Calculated properties

With hybrid DFT (HSE06), we obtain for interstitial H next to interstitial H in θ-Al2O3 (C2/m) (in its lowest form at each charge) (remark: the pair may not be bound; not checked against measurements) a lowest eigenvalue of the elastic dipole tensor in charge state +2, with the Fermi level at the VBM (positive for lattice expansion) of -0.7 eV, an intermediate principal value of the elastic dipole tensor (positive = expansive) for charge state +2, Fermi level at the VBM of 8.0 eV and a largest eigenvalue of the defect force-dipole tensor at charge +2, with the Fermi level at the valence band edge (positive when the defect expands the lattice) of 12.7 eV.

Calculations on a hydrogen interstitial in zincblende zinc selenide (F-43m) (ground-state configuration in each charge state) with hybrid DFT (HSE06) (remark: not checked against measurements) yield a lowest eigenvalue of the elastic dipole tensor in charge state +1, with the Fermi level at the VBM (positive for lattice expansion) of 5.3 eV, an intermediate principal value of the elastic dipole tensor (positive = expansive) for charge state +1, Fermi level at the VBM of 5.3 eV and a largest eigenvalue of the defect force-dipole tensor at charge +1, with the Fermi level at the valence band edge (positive when the defect expands the lattice) of 8.0 eV.

Calculations on Cu on Si's site in diamond cubic Si (Fd-3m) (in its lowest form at each charge) with hybrid DFT (HSE06) (remark: the spin is unsure) yield a lowest eigenvalue of the elastic dipole tensor in charge state +1, with the Fermi level at the VBM (positive for lattice expansion) of -6.7 eV, an intermediate principal value of the elastic dipole tensor (positive = expansive) for charge state +1, Fermi level at the VBM of -6.7 eV and a largest eigenvalue of the defect force-dipole tensor at charge +1, with the Fermi level at the valence band edge (positive when the defect expands the lattice) of 8.4 eV.

With hybrid DFT (HSE06), we obtain for a fluorine atom occupying a carbon lattice site complexed with a phosphorus atom occupying a silicon lattice site in 4H-silicon carbide (ground-state configuration in each charge state) (remark: not checked against measurements) a lowest eigenvalue of the elastic dipole tensor in charge state +2, with the Fermi level at the VBM (positive for lattice expansion) of -4.1 eV, an intermediate principal value of the elastic dipole tensor (positive = expansive) for charge state +2, Fermi level at the VBM of 4.5 eV and a largest eigenvalue of the defect force-dipole tensor at charge +2, with the Fermi level at the valence band edge (positive when the defect expands the lattice) of 16.4 eV.